Simulation summary

ScIn2N3 (Immm, No. 71) by LDA → conduction-band effective mass 0.14 m0
Hf5RhSb2 (I4/mcm, No. 140), (100) slab, thickness t = 10.9 Å by r²SCAN → density of states within about 0.2 eV of the Fermi energy 0.901 states/eV per atom
MnAu4Ag (P4/mmm), (101) surface, 12.5 Å film by vdW-DF-C09 (remark: not the ground state; doubtful: it includes the strain energy of another functional's geometry) → surface energy per unit area 1.89 J/m2
In3BAs2Sb2 (P1, No. 1), point defect Fe_In (site 1 of 3), 1-in-12 replacement by HSE06 (remark: doubtful: the moment doesn't fit the electron count, so bands are partly filled on this k-mesh) → computed HOMO-LUMO gap 0.000 eV, total spin moment ms of the cell 4 μB, maximum local spin moment 3.429 μB
Cu2HgSnTe4 (Fmm2, No. 42) by PET-MAD-S 1.6+D3(BJ) (machine-learned potential) → mean atomic volume 29.8 Å3/atom
CaPbTeS (P4/mmm, No. 123) by MS0 → mixing energy relative to CaPbTe2 and CaPbS2 in the P4/mmm structure 119.6 meV/atom
CdTe (cadmium(II) telluride) (Pmmn, No. 59), (001) slab, thickness t = 13.8 Å by PBEsol → work function 4.41 eV; vs experiment: CdTe (F-43m): work function = 5.5 eV (approximate, p-type)
Ga4Al4N7As (Cm, No. 8), point defect Hg_Al (site 3 of 4), 12.5% Hg-doped by HSE06 → density of states within about 0.4 eV of the Fermi energy 0.015 states/eV per atom